Formula, Symmetry, Functional, V/N [Å^3/atom]
KGeIO6, No. 149, HSE06+D3, 14.2
HfPbF6, No. 148, r2SCAN meta-GGA, 21.3